Within DFT-HSE06, Na<sub>4</sub>MgAlAs<sub>3</sub> (No. 14) is found to have a calculated band gap E<sub>g</sub> of 1.81 eV.